compound  space group  method  result
C$_3$H$_9$Cl$_4$SSb  C2/c, No. 15  r2SCAN+rVV10  5s-projected electron count per Sb site in the occupied bands 1.9; occupied Sb 5s band centre relative to the VBM -7.35 eV; 5p-projected electron count per Sb site in the occupied bands 2.0; 2p-projected electron count per C site in the occupied bands 3.4; occupied C 2p band centre relative to the VBM -5.35 eV; 1s-projected electron count per H site in the occupied bands 0.6
BiCs$_4$La$_3$S$_8$  R$\bar{3}$m, No. 166  r2SCAN+rVV10  valence-band hole effective mass within the ab plane 1.1 m0; hole effective mass along the c axis 4.4 m0
YPd6Au2  P42/mnm  r2SCAN meta-GGA  avg. Bader charge (Y) 1.78 e; avg. Bader charge (Pd) -0.16 e; avg. Bader charge (Au) -0.40 e
Co$_2$Dy$_6$Ga  Immm, No. 71  r2SCAN meta-GGA  V/N 23.9 Å³/atom
FrMnHP3O10  C2  r2SCAN+U  EFG V$_{zz}$ (H) 0.55 ×10²¹ V/m²; (V$_{xx}$ − V$_{yy}$)/V$_{zz}$ at the H site 0.13; magnitude of the H quadrupole coupling constant 0.038 MHz; highest ν$_{NQR}$(H) 0.030 MHz
NiO$_6$PtSn  P4$_2$nm, No. 102  r2SCAN+U  elastic stiffness constant C$_{11}$ 173 GPa; elastic stiffness constant C$_{12}$ 136 GPa; elastic stiffness constant C$_{13}$ 126 GPa; elastic stiffness constant C$_{33}$ 391 GPa; elastic stiffness constant C$_{44}$ 86.4 GPa; elastic stiffness constant C$_{66}$ 154 GPa
NaSnVO5  C2/c  HSE06 hybrid DFT  theoretical minimum vertical gap between the valence and conduction bands 3.82 eV; theoretical electronic band gap E$_g$ with SOC included 3.83 eV; theoretical minimum direct band gap with spin-orbit coupling 3.83 eV
Cu$_3$Ir$_2$Zn$_3$  Pmmm, No. 47  r2SCAN meta-GGA  real part of the dielectric constant at a wavelength of 633 nm -0.46; optical dielectric constant (imaginary part, 633 nm) 16
C$_{38}$H$_{30}$S$_2$  P$\bar{1}$, No. 2  r2SCAN+rVV10  minimum C–H interatomic distance 1.08 angstrom; C–C nearest-neighbor distance 1.36 angstrom; minimum C–S interatomic distance 1.74 angstrom
Ga$_6$InY$_{12}$  Im$\bar{3}$, No. 204  r2SCAN meta-GGA  imaginary dielectric function ε$_2$ (interband only) at 0.5 eV 42; imaginary dielectric function ε$_2$ (interband only) at 0.75 eV 35; imaginary dielectric function ε$_2$ (interband only) at 1 eV 33; imaginary dielectric function ε$_2$ (interband only) at 1.25 eV 32; imaginary dielectric function ε$_2$ (interband only) at 1.5 eV 26; imaginary dielectric function ε$_2$ (interband only) at 2 eV 23
AlLaNi$_2$  R$\bar{3}$m, No. 166  r2SCAN meta-GGA  volume-normalised absorption cross-section of a small spherical particle in water over 400–700 nm 20 μm²/μm³; volume-normalised absorption cross-section of a small spherical particle in water over 700–1350 nm 5.3 μm²/μm³
CrI$_6$U  C2/m, No. 12  r2SCAN+U+rVV10  electron effective mass for density of states calculations 5.2 m0; N$_c$ at 300 K 3e+20 cm^-3; splitting between the lowest CB and the next like-spin CB 0.28 eV; spin splitting between the conduction band edges 1.15 eV; m$_h$* 1.5 m0; density of states effective mass of holes 1.6 m0